Simulation summary

Crystal  Case  Theory  Remark  Result
a-Ga-Zn-O (cation ratio Ga:Zn = 2:1)  Ga atom (with a share of the trapped electrons; neighbours O at 1.87, 1.92 and 1.98 Å; nearest metal Ga at 2.45 Å; 1.82 Å from the defect) at an O vacancy holding one H (charge -1; as H on metal; the missing O was bonded to 3 Ga; nearest metals Ga at 1.7 Å, Ga at 1.8 Å, Ga at 2.2 Å, Zn at 2.9 Å and Ga at 3.1 Å)  r²SCAN ΔSCF  not checked against measurements; a learned potential made the glass; metals trap two of the electrons; without the cell's charged background, about 0.2 eV higher per unit of positive charge  core-level Ga 2p binding-energy shift (relative to its element's mean in the defect-free film) -0.19 eV
amorphous In-Ga-Zn oxide (In:Ga:Zn = 1:2:1)  Ga atom (with a share of the trapped electrons; neighbours O at 1.85, 1.95 and 1.95 Å; nearest metal Ga at 2.46 Å; 6.24 Å from the defect) at interstitial H (charge -1; as a hydroxyl; nearest metals In at 2.7 Å, In at 2.9 Å, Ga at 3.1 Å, Ga at 3.2 Å and In at 3.2 Å)  r²SCAN ΔSCF  not checked against measurements; a learned potential made the glass; metals trap two of the electrons, and in HSE06 such forms are almost never as stable as charge +1; includes a lasting rearrangement of the glass; without the cell's charged background, about 0.2 eV higher per unit of positive charge  core-level Ga 2p binding-energy shift (relative to its element's mean in the defect-free film) -0.48 eV
amorphous In-Ga oxide (In:Ga = 1:1)  Ga atom (with a share of the trapped electrons; neighbours O at 1.91, 1.95 and 2.02 Å; nearest metal In at 2.67 Å; 4.46 Å from the defect) at interstitial H (charge -1; as a hydroxyl; nearest metals Ga at 2.3 Å, Ga at 2.5 Å, In at 2.5 Å, In at 3.2 Å and In at 3.2 Å)  LAK ΔSCF on r²SCAN geometries  not checked against measurements; a learned potential made the glass; metals trap two of the electrons, and in HSE06 such forms are almost never as stable as charge +1; includes a lasting rearrangement of the glass; without the cell's charged background, about 0.2 eV higher per unit of positive charge  core-level Ga 2p binding-energy shift (relative to its element's mean in the defect-free film) -0.47 eV
a-In-Ga-O (cation ratio In:Ga = 1:2)  Ga atom (neighbours O at 1.84, 1.89 and 1.91 Å; H at 1.52 Å; nearest metal Ga at 2.68 Å; 1.52 Å from the defect) at an O vacancy holding one H (charge -1; as H on metal; the missing O was bonded to 2 In and 2 Ga; nearest metals In at 1.8 Å, Ga at 2.0 Å, In at 2.1 Å, Ga at 2.5 Å and Ga at 3.7 Å)  HSE06 ΔSCF on r²SCAN geometries  not checked against measurements; a learned potential made the glass; metals trap two of the electrons, and in HSE06 such forms are almost never as stable as charge +1; without the cell's charged background, about 0.2 eV higher per unit of positive charge  core-level Ga 2p binding-energy shift (relative to its element's mean in the defect-free film) -0.14 eV
a-Ga-Zn-O (cation ratio Ga:Zn = 1:2)  Ga atom (neighbours O at 1.85, 1.86 and 1.93 Å; H at 1.54 Å; nearest metal Ga at 3.03 Å; 1.54 Å from the defect) at an O vacancy holding one H (charge -1; as H on metal; the missing O was bonded to 1 Ga and 3 Zn; nearest metals Zn at 1.8 Å, Zn at 1.9 Å, Zn at 1.9 Å, Ga at 2.3 Å and Zn at 3.2 Å)  HSE06 ΔSCF on r²SCAN geometries  not checked against measurements; a learned potential made the glass; metals trap two of the electrons, and in HSE06 such forms are almost never as stable as charge +1; without the cell's charged background, about 0.2 eV higher per unit of positive charge  core-level Ga 2p binding-energy shift (relative to its element's mean in the defect-free film) -0.36 eV
a-InGaZnO (In:Ga:Zn = 3:2:1)  Ga atom (neighbours O at 1.81, 1.82, 1.85 and 1.88 Å; nearest metal Ga at 2.93 Å), quenched structure 4, no defects  r²SCAN ΔSCF  not checked against measurements; a learned potential made the glass  core-level Ga 2p binding-energy shift (relative to its element's mean in the defect-free film) -0.04 eV
amorphous In-Ga-Zn oxide (In:Ga:Zn = 1:4:1)  Ga atom (neighbours O at 1.83, 1.85 and 1.86 Å; H at 1.57 Å; nearest metal Zn at 3.01 Å; 1.57 Å from the defect) at an O vacancy with one H 3.1 Å away (charge -1; as H on metal; the missing O was bonded to 3 Ga; the metals nearest to the vacant site are Ga at 1.6 Å, Ga at 2.3 Å, Ga at 2.6 Å, Ga at 3.0 Å and Zn at 3.2 Å)  HSE06 ΔSCF on r²SCAN geometries  not checked against measurements; a learned potential made the glass; it may ionize in a larger cell; metals trap two of the electrons, and in HSE06 such forms are almost never as stable as charge +1; includes a lasting rearrangement of the glass; without the cell's charged background, about 0.2 eV higher per unit of positive charge  core-level Ga 2p binding-energy shift (relative to its element's mean in the defect-free film) -0.40 eV
amorphous Ga2O3  Ga atom (with a share of the trapped electrons; neighbours O at 1.87, 1.96 and 2.02 Å; nearest metal Ga at 2.53 Å; 5.79 Å from the defect) at interstitial H (charge -1; as a hydroxyl; nearest metals Ga at 2.5 Å, Ga at 2.5 Å, Ga at 2.7 Å, Ga at 2.9 Å and Ga at 3.1 Å)  LAK ΔSCF on r²SCAN geometries  not checked against measurements; a learned potential made the glass; metals trap two of the electrons; without the cell's charged background, about 0.2 eV higher per unit of positive charge  core-level Ga 2p binding-energy shift (relative to its element's mean in the defect-free film) -0.65 eV
GaP  In_{Ga}, charge 0, atom: Ga with 4 P at 2.35 to 2.36 Å, 3.9 Å from the defect  r²SCAN ΔSCF  such values missed their lab check, which had only other elements; one k-point can split like atoms by about 0.3 eV  core-level Ga 2p binding-energy shift (relative to the perfect crystal) 0.00 eV; initial-state part of the Ga 2p shift (relative to the perfect crystal) 0.00 eV; final-state (screening) part of the Ga 2p shift (relative to the perfect crystal) 0.00 eV